DFT results

Ru(0001) + 1/4 ML O (hcp hollows, 2×2), band of the symmetric Ru-O stretch of O bonded to three Ru (4 modes per cell), A_cell = 1.0 nm²
functional: r2SCAN+rVV10
remark: such values missed their lab check in r2SCAN+rVV10
harmonic freq. (intensity-weighted avg.): 539 cm^-1

dehydrated amorphous SiO2 with strained, exposed Si sites and 1.4 free OH/nm², surface O atom (bonded to 2 Si, and to Mg of the adsorbate; 0.5 Å below the adsorbate-free surface's top heavy atom) beside intact adsorbed MgCp2, areal coverage of 0.69 per square nanometer
functional: HSE06 ΔSCF on r2SCAN+rVV10 geometries
remark: its lab check passed, but had no case like this; one small patch, and a learned potential made the glass; the surface is metastable, as it has a lower form; partly dissociated, with a bond stretched by over 18%; at best metastable, as a reacted form is lower
O 1s core-level binding energy (CLBE, from the surface's pre-adsorption vacuum level, aligned to one measured peak): 537.27 eV
oxygen 1s core-electron binding energy shift (ΔCEBE) from the same level in the substrate: -0.89 eV